| Crystal | Symmetry | Theory | Result |
|---|---|---|---|
| BiAg8Ca3 | R3m | r2SCAN | nearest-neighbour spacing d(Ag–Ag) 2.80 Å; Ca–Ag nearest-neighbor distance 3.20 Å; Ag–Bi nearest-neighbor distance 3.31 Å |
| Ga3PdLa2 | Fmmm | r2SCAN | nearest-neighbour spacing d(Ga–Ga) 2.50 Å; Pd–Ga nearest-neighbor distance 2.59 Å; La–Pd nearest-neighbor distance 3.21 Å |